r2SCAN+SOC gives NaCa3SbO6 (space group R-3c) a r2SCAN gap with the coupling of 4.13 eV.
r2SCAN meta-GGA gives Ba3PtZn3 (space group C2/m, no. 12) a formation energy of -0.41 eV per atom.
r2SCAN meta-GGA gives Pb7Br2F12 (space group P-6) an electron effective mass of 1.50 electron masses.
r2SCAN+rVV10 gives C8H5BrN4 (space group P21/c) a field gradient Vzz (Br) of 77.3 ×10²¹ V/m², a field gradient's asymmetry (Br) of 0.12, a quadrupole coupling size (Br) of 577 MHz and a highest NQR line (Br) of 289 MHz.
r2SCAN+rVV10 gives Bi2CLa2Y2 (space group I4/mmm, no. 139) a formation energy of -0.95 eV per atom.
r2SCAN meta-GGA gives Ga3Ge4La2 (space group Cmce, no. 64) an electrons per atom (filled shells, La 5d) of 2.1, a band centre from the Fermi level (filled shells, La 5d) of -3.14 eV, an electrons per atom (filled shells, La 4f) of 0.2, a band centre from the Fermi level (filled shells, La 4f) of -1.63 eV, an electrons per atom (filled shells, Ga 4s) of 1.1 and a band centre from the Fermi level (filled shells, Ga 4s) of -6.65 eV.
r2SCAN meta-GGA predicts that Au9Ge2Sr3 (space group Pnnm, no. 58) has a plasma frequency of 3.23 eV, a rms Fermi velocity of 4.80 ×10⁵ m/s, a resistivity times mean free path of 24.7 ×10⁻¹⁶ Ω m², a lowest plasma frequency of 2.75 eV, a highest plasma frequency of 3.97 eV and a resistivity times mean free path along best axis of 17.3 ×10⁻¹⁶ Ω m².
r2SCAN meta-GGA gives Cd3Tb (space group P63/mmc, no. 194) an interband ε2 (3 eV) of 9.7 and an interband ε2 (5 eV) of 6.8.